Computed values

r²SCAN+rVV10 run on polar orthorhombic (Pca21) HfO2, (111) thin film under +3% biaxial strain finished: cell volume per cation = 34.27 Å3, average anion off-centering along the polar direction, relative to the fluorite sites = 0.247 angstrom, σ_in-plane, mean (+ tensile, − compressive) = 9.4 GPa
r²SCAN+rVV10 run on polar orthorhombic (Pca21) Hf0.5Zr0.5O2 with Gd on 12.5% of the cation sites and compensating vacancies on 3.12% of the O sites, zero stress, single Hf14Zr14Gd4O62 SQS, lowest-energy unconstrained switching path found, 32 f.u. reversed (remark: 4f levels left out) finished: volume per cation at the transition state = 34.26 Å3, calculated band gap (at the transition state) = 3.85 eV
r²SCAN+rVV10 run on AlN (wurtzite), In content 16.7% of cation sites, (0001) film, ε_xx = ε_yy = -3%, single SQS cell (Al40In8N48) finished: cell volume per cation = 21.27 Å3, c/a lattice parameter ratio = 1.686, mean internal coordinate u = 0.3720, σ_in-plane, mean (+ tensile, − compressive) = -14.7 GPa
r²SCAN+rVV10 run on polar o-HfO2 co-doped on the cation sublattice with Ga (12.5%) and Ta (12.5%), no applied stress, Hf24Ga4Ta4O64 quasirandom supercell (one configuration), homogeneous reversal via polar-spacer layer interchange finished: volume per cation at the transition state = 34.03 Å3, calculated band gap (at the transition state) = 4.33 eV
r²SCAN+rVV10 run on tetragonal (P42/nmc) HfO2 doped with 3.12 at.% Te (cation basis), cell and ions relaxed to zero stress, single Hf31TeO64 SQS cell finished: cell volume per cation = 33.30 Å3
r²SCAN+rVV10 run on sphalerite-type GaN with Mg and Si occupying 12.5% and 12.5% of the cation sublattice, respectively, cell and ions relaxed to zero stress, single Ga36Mg6Si6N48 SQS cell finished: cell volume per cation = 22.30 Å3
r²SCAN+rVV10 run on Ti-doped monoclinic Hf0.5Zr0.5O2 (P21/c) with 6.25% of cation sites substituted, +3% biaxial strain relative to the polar phase's (111) plane, lowest-energy orientation for this phase, one Hf15Zr15Ti2O64 SQS cell finished: cell volume per cation = 33.67 Å3, σ_in-plane, mean (+ tensile, − compressive) = 0.8 GPa
r²SCAN+rVV10 run on antipolar orthorhombic (Pbca) ZrO2 with Si on 6.25% of the cation sites, with the dopants filling adjacent cation planes in turn, normal to the polar phase's c axis, Zr30Si2O64 periodic cell, no epitaxial constraint, relaxed lattice finished: cell volume per cation = 33.68 Å3
r²SCAN+rVV10 run on AlN (wurtzite), Lu content 41.7% of cation sites, cell and ions relaxed to zero stress, single Al28Lu20N48 SQS cell finished: cell volume per cation = 25.22 Å3, c/a lattice parameter ratio = 1.526, mean internal coordinate u = 0.3953
r²SCAN+rVV10 run on wurtzite Al0.67Sc0.33N:Ge with 6.25% cation-site substitution and 2.08% of cation sites vacant for charge compensation, cell and ions relaxed to zero stress, single Al28Sc16Ge3N48 SQS cell finished: cell volume per cation = 23.13 Å3, c/a lattice parameter ratio = 1.530, mean internal coordinate u = 0.3978
r²SCAN+rVV10 run on polar Pca2₁ HfO2 with cation-site La and anion-site F fractions of 3.12% and 1.56% respectively, cell and ions relaxed to zero stress, single Hf31LaO63F SQS cell finished: cell volume per cation = 33.51 Å3, average anion off-centering along the polar direction, relative to the fluorite sites = 0.286 angstrom
r²SCAN+rVV10 run on polar o-Hf0.5Zr0.5O2 co-doped on the cation sublattice with Al (3.12%) and Ta (3.12%), zero stress, one Hf15Zr15AlTaO64 SQS supercell, coherent switching path through the t-phase finished: volume per cation at the transition state = 33.47 Å3, calculated band gap (at the transition state) = 4.42 eV
r²SCAN+rVV10 run on polar orthorhombic (Pca21) Hf0.5Zr0.5O2 with Mn on 6.25% of the cation sites and compensating vacancies on 3.12% of the O sites, stress-free, one quasi-random Hf15Zr15Mn2O62 cell finished: cell volume per cation = 33.55 Å3, average anion off-centering along the polar direction, relative to the fluorite sites = 0.265 angstrom, total spin magnetic moment per cell, from a ferromagnetic starting configuration = 10 Bohr magnetons
r²SCAN+rVV10 run on rock salt GaN with Zn on 8.33% of the cation sites and O on 8.33% of the anion sites, stress-free, one quasi-random Ga44Zn4N44O4 cell finished: cell volume per cation = 18.78 Å3
r²SCAN+rVV10 run on titanium-doped HfO2 in the polar Pca2_1 phase, Ti on 6.25% of cation sites, (001) thin film, -1% epitaxial strain, one Hf30Ti2O64 SQS supercell, lowest unconstrained path found for ferroelectric switching of 32 f.u. finished: volume per cation at the transition state = 32.47 Å3, calculated band gap (at the transition state) = 3.43 eV
r²SCAN+rVV10 run on antipolar orthorhombic (Pbca) Hf0.5Zr0.5O2 with Ge on 3.12% of the cation sites and uncompensated vacancies on 3.12% of the O sites, stress-free, one quasi-random Zr16Hf15GeO62 cell finished: cell volume per cation = 33.28 Å3
r²SCAN+rVV10 run on polar orthorhombic (Pca21) Hf0.5Zr0.5O2 with La on 12.5% of the cation sites and Ta on 12.5% of the cation sites, stress-free, one quasi-random Hf12Zr12La4Ta4O64 cell, lowest unconstrained path found for polarization reversal in 32 formula units (remark: the polar phase is strongly distorted) finished: volume per cation at the transition state = 35.02 Å3, calculated band gap (at the transition state) = 4.19 eV
r²SCAN+rVV10 run on polar orthorhombic (Pca21) ZrO2 with In on 6.25% of the cation sites and compensating vacancies on 1.56% of the O sites, (111) film, ε_xx = ε_yy = -2%, single SQS cell (Zr30In2O63) finished: cell volume per cation = 33.34 Å3, average anion off-centering along the polar direction, relative to the fluorite sites = 0.276 angstrom, σ_in-plane, mean (+ tensile, − compressive) = -7.6 GPa
r²SCAN+rVV10 run on tetragonal (P42/nmc) HfO2 with Y on 12.5% of the cation sites, Ce on 6.25% of the cation sites and compensating vacancies on 3.12% of the O sites, stress-free, one quasi-random Hf26Y4Ce2O62 cell (remark: the tetragonal cell is distorted, and is tetragonal only on average) finished: cell volume per cation = 33.89 Å3
r²SCAN+rVV10 run on AlN (wurtzite), Gd content 8.33% of cation sites, zero stress, single Al44Gd4N48 SQS, lowest-energy unconstrained switching path found, 48 f.u. reversed (remark: 4f levels left out) finished: volume per cation at the transition state = 22.29 Å3, c/a (TS) = 1.602, calculated band gap (at the transition state) = 3.78 eV
r²SCAN+rVV10 run on polar o-ZrO2 co-doped on the cation sublattice with La (12.5%) and Nb (12.5%), cell and ions relaxed to zero stress, single Zr24La4Nb4O64 SQS cell (remark: the polar phase is strongly distorted) finished: cell volume per cation = 35.57 Å3, average anion off-centering along the polar direction, relative to the fluorite sites = 0.162 angstrom
r²SCAN+rVV10 run on AlN (wurtzite), Lu content 16.7% of cation sites, (0001) film with ε_xx = ε_yy = +3% in the film plane, one Al40Lu8N48 SQS supercell, all dipoles reversed together via the layered hexagonal structure finished: volume per cation at the transition state = 20.84 Å3, c/a (TS) = 1.335, calculated band gap (at the transition state) = 2.62 eV
r²SCAN+rVV10 run on cerium-doped Hf0.5Zr0.5O2 in the polar Pca2_1 phase, Ce on 9.38% of cation sites, no applied stress, Zr15Hf14Ce3O64 quasirandom supercell (one configuration), homogeneous reversal via polar-spacer layer interchange (remark: another path to the same state is lower) finished: volume per cation at the transition state = 36.48 Å3, calculated band gap (at the transition state) = 2.44 eV
r²SCAN+rVV10 run on tetragonal (P42/nmc) phase of HfO2 doped with Mg on 6.25% of cation sites, with 3.12% of the O sites vacant for charge compensation, +2% biaxial strain relative to the polar phase's (001) plane, lowest-energy orientation for this phase, one Hf30Mg2O62 SQS cell (remark: the tetragonal cell is distorted, and is tetragonal only on average) finished: cell volume per cation = 34.07 Å3, σ_in-plane, mean (+ tensile, − compressive) = 7.9 GPa